| crystal | symmetry | functional | spectral extent of optical hyperbolicity [eV] | average interband contribution to Im(ε) in the 800–2500 nm range |
|---|---|---|---|---|
| Ag5ZnGa4 | C2/m | r2SCAN | 0.00 | 51 |
| intermetallic FePd2Pt | P4/mmm, #123 | r2SCAN | 0.00 | 42 |
| intermetallic ScMg8Au6 | R-3, #148 | r2SCAN | 0.00 | 34 |
| nickel palladium selenide (NiPdSe) | Pnma, #62 | r2SCAN | 0.00 | 46 |
| Hf2ZrIr | Cmcm | r2SCAN | 0.00 | 41 |
| tantalum niobium boride (TaNb2B6) | P6/mmm, #191 | r2SCAN | 0.00 | 27 |
| zirconium nickel silicide (ZrNi5Si) | P4/mmm, #123 | r2SCAN | 0.00 | 31 |
| intermetallic Sc2TaRh9 | P4/mmm, #123 | r2SCAN | 0.00 | 55 |
| strontium platinum copper silicide (SrPt2CuSi2) | P-3m1, #164 | r2SCAN | 1.98 | 12 |
| calcium gold aluminum silicide (Ca2Au3Al4Si) | P-4m2, #115 | r2SCAN | 0.00 | 38 |
| intermetallic Sr2In5Sn4 | C2/m, #12 | r2SCAN | 0.00 | 56 |
| Cu5SiSb | P4/mmm, #123 | r2SCAN | 0.00 | 14 |
| intermetallic YPd8Pt4 | I4/mmm, #139 | r2SCAN | 0.00 | 57 |
| intermetallic Sc3Cu2Zn9 | Immm, #71 | r2SCAN | 0.00 | 44 |
| intermetallic CaPtCu | Imma, #74 | r2SCAN | 0.00 | 38 |
| calcium silver germanide (CaAgGe) | Imm2, #44 | r2SCAN | 0.00 | 9.9 |